First-principles data

We ran transition-state theory on ωB97M-V//r²SCAN+rVV10 on the reaction BCl3(g) + H* → BCl2* + HCl(g) (exchange with a surface group; the two bonds swap partners) at a surface Si atom that is rebonded to a step on H-covered Si(001)-2×1 with rebonded SB steps (4.73 nm² cell) (remark: not checked against measurements) and found that its base-10 logarithm of the rate constant (s⁻¹) at 800 °C, with the adsorbed state as the initial state is 4.6 and its base-10 logarithm of the rate constant (s⁻¹) at 1000 °C, with the adsorbed state as the initial state is 5.9.
We ran transition-state theory on rev-vdW-DF2//r²SCAN+rVV10 on the reaction O-WF5* + GeH4 → O-WHF4* + GeH3F (ligand swap with a co-reactant; following O-H* + WF6 → O-WF5* + HF; the grafted W is bonded to one O of the surface) on α-cristobalite SiO2(101) with 4.9 single silanols per nm² (1.63 nm² cell) (remark: not checked against measurements; the products lie above the transition state) and found that its base-10 logarithm of the rate constant (s⁻¹) at 300 °C, with the adsorbed state as the initial state is -1.2 and its base-10 logarithm of the rate constant (s⁻¹) at 400 °C, with the adsorbed state as the initial state is 0.6.